DFT results

We ran DD-r2SCAN on Mn on Si's site in 4H-SiC (space group P63mc) (on the hexagonal site of Si, net spin 4 μB at charge -1 and 5 μB at charge -2) (remark: such barriers missed their lab check, and real ones can be far lower) and found that its classical capture barrier from the configuration-coordinate curves (electron capture at charge -1) is 0.51 eV and its Marcus capture barrier (electron capture at charge -1) is 0.60 eV.